Calculated properties

Compound; Space group; Functional; Remark; Mixing energy relative to SnGe3Se3Te and SnGe3Se3S in the Amm2 structure [meV per atom]
Sn2Ge6Se6TeS; Imm2, no. 44; PBEsol; doubtful: the cell and its end members may not have kept one structure; 6.604